DFT results

According to HSE06, H interstitial in amorphous Ga-Zn-O (Ga:Zn = 1:2) (remark: a learned potential made the glass; probably too shallow; leaves out levels buried in the valence band) has a standard deviation over sites of the filled Kohn-Sham level of H (charge -1) of 0.26 eV.
At the HISS level, H interstitial in amorphous In-Zn-O (In:Zn = 1:3) (remark: a learned potential made the glass; leaves out levels buried in the valence band; some of its traps are shallow in r2SCAN, and may ionise in a larger cell) shows a standard deviation over sites of the filled Kohn-Sham level of H (charge -1) of 0.27 eV.